Relaxed structures from a DFT study of Al on Y's site next to interstitial H in Y2O3 (Ia-3); on the Y site with 6 O at a mean 2.28 Å

They can include metastable forms, forms that only their symmetry keeps from distorting, and reference structures, such as a clean host or a free molecule. Many lattices were held, and may come from another functional. Learned potentials proposed many of the starting structures, and made any amorphous part.

A supercell with the defect (1 Al, 1 H, 96 O and 63 Y atoms, net moment 1 μB), relaxed in HSE06:
161
Lattice="0 -10.6089 -10.6089 -10.6089 10.6089 0 10.6089 0 -10.6089" pbc="T T T"
O 6.816 -6.683 -20.168
O 9.546 -9.073 -19.871
O 1.372 -1.036 -19.739
Y -2.309 0.001 -18.572
Y 7.602 -5.304 -18.547
Y 5.291 -2.656 -18.217
Y -0.01 2.659 -18.221
O 9.224 -6.353 -17.389
O 3.913 -4.265 -17.4
O 1.376 1.05 -17.406
O 6.344 -6.803 -17.285
O 1.014 -3.824 -17.287
O -1.061 -1.527 -17.282
O 6.783 -3.922 -16.953
O 3.806 -1.383 -16.955
O -1.491 1.373 -16.973
Y 7.957 -7.619 -15.903
Y 5.295 -5.309 -15.907
Y 2.626 -3.007 -15.915
Y -2.674 -2.347 -15.876
Y -5.298 0.001 -15.907
Y 0.001 -0.015 -15.921
Y 2.661 2.311 -15.913
O 3.81 -6.687 -14.864
O 9.122 -3.923 -14.872
O 1.483 -1.382 -14.875
O -3.797 1.362 -14.854
O -1.715 -4.154 -14.505
O 4.242 -3.817 -14.531
O -4.257 -1.502 -14.53
O 6.349 -1.478 -14.532
O -1.385 -1.092 -14.469
O 1.049 1.49 -14.54
O -1.041 3.815 -14.531
O 3.935 -9.568 -14.424
O 6.684 -6.356 -14.42
O 1.345 -4.265 -14.427
O 3.942 1.068 -14.418
Y 5.308 -7.968 -13.604
Y -0.02 -2.666 -13.574
Al -2.576 -5.298 -13.267
Y 2.986 -5.305 -13.264
Y 2.316 0.003 -13.267
Y 7.611 0.009 -13.266
Y -2.301 5.302 -13.261
Y -2.979 -0.04 -13.234
Y -0.033 -7.907 -12.987
Y -5.28 -2.667 -12.916
Y 5.304 -2.651 -12.918
Y 0.006 2.651 -12.911
O -3.763 -4.339 -12.216
O 1.341 -6.337 -12.101
O 6.684 -4.261 -12.103
O -6.687 -1.063 -12.107
O 3.948 -1.041 -12.102
O -1.385 1.062 -12.116
O 1.394 4.262 -12.101
O 4.241 -6.798 -11.994
O -1.711 -6.42 -12.012
H -1.317 -1.739 -11.958
O 1.123 -1.477 -12.021
O -4.257 1.47 -11.988
O 6.346 1.494 -11.988
O 4.272 3.805 -11.994
O -1.041 6.792 -11.995
O -0.89 -3.586 -11.788
O 1.48 -9.219 -11.661
O 3.812 -3.928 -11.66
O 6.806 -1.375 -11.66
O 1.48 1.375 -11.652
O -3.868 -1.406 -11.629
O -1.487 3.926 -11.649
Y 7.932 2.355 -10.659
Y -0.004 -10.581 -10.623
Y 2.623 -7.603 -10.616
Y -0.033 -5.261 -10.643
Y 5.296 -5.306 -10.617
Y -2.646 -2.989 -10.591
Y -7.955 -2.306 -10.614
Y 2.654 -2.306 -10.615
Y -5.324 0.004 -10.607
Y -0.031 -0.048 -10.645
Y 5.309 -0.004 -10.611
Y -2.653 2.3 -10.608
Y 2.652 2.993 -10.61
Y 0.003 5.304 -10.612
Y -2.65 7.61 -10.617
O 1.478 -3.933 -9.575
O -6.812 1.389 -9.562
O 3.82 1.378 -9.562
O -3.827 3.92 -9.567
O 1.494 6.685 -9.569
O -1.493 9.243 -9.569
O -1.516 -1.386 -9.499
O 1.006 -6.775 -9.246
O -4.284 -3.831 -9.245
O -6.362 -1.489 -9.226
O 4.265 -1.489 -9.226
O -1.045 1.479 -9.244
O 1.052 3.813 -9.23
O -4.266 6.797 -9.238
O -1.394 -4.285 -9.091
O 1.372 -1.055 -9.131
O -3.938 1.05 -9.116
O 6.701 1.063 -9.146
O -6.698 4.263 -9.125
O 3.942 4.264 -9.133
O -1.384 6.354 -9.135
Y -0.007 -2.657 -8.299
Y 5.306 2.648 -8.303
Y -5.316 2.659 -8.3
Y -0.007 7.955 -8.31
Y 2.299 -5.302 -7.965
Y -7.618 0.001 -7.957
Y 2.994 -0.004 -7.96
Y -3.003 5.299 -7.974
Y -2.315 0.004 -7.948
Y 2.294 5.303 -7.95
Y -0.003 2.65 -7.615
Y -5.3 7.958 -7.611
O -3.934 -1.049 -6.79
O 1.381 1.044 -6.795
O -1.388 4.277 -6.832
O -6.663 6.339 -6.782
O -3.909 9.549 -6.773
O 1.054 -3.815 -6.684
O -1.043 -1.495 -6.665
O -6.355 1.489 -6.685
O 4.265 1.483 -6.688
O -4.27 3.825 -6.66
O 3.82 -1.384 -6.351
O -1.491 1.375 -6.365
O -9.114 3.925 -6.351
O -3.79 6.682 -6.358
O 1.481 3.928 -6.343
Y -2.654 -2.302 -5.303
Y -5.309 0.003 -5.305
Y 0.001 0.007 -5.3
Y 2.648 2.302 -5.302
Y -2.615 2.998 -5.305
Y -10.607 5.303 -5.303
Y -5.262 5.33 -5.29
Y -0.04 5.252 -5.258
Y -7.95 7.605 -5.304
O 1.489 -1.389 -4.264
O -3.814 1.401 -4.259
O -6.731 3.932 -4.261
O -0.9 3.615 -4.122
O 1.075 1.466 -3.914
O -6.337 6.796 -3.921
O -1.38 -1.037 -3.801
O -9.216 6.341 -3.812
O -3.764 4.348 -3.694
Y 0.004 -2.653 -3.004
Y -5.267 2.667 -2.997
Y 2.302 0.003 -2.651
Y -7.59 5.301 -2.653
O -1.393 1.122 -1.502
O -9.572 9.124 -1.381
O -6.737 6.674 -1.047
Y -5.271 5.275 -0.014
